Calculated properties

zincblende SnC
functional: vdW-DF-cx
energy of mixing from Sn and C in the Fd-3m structure: 718.6 meV/atom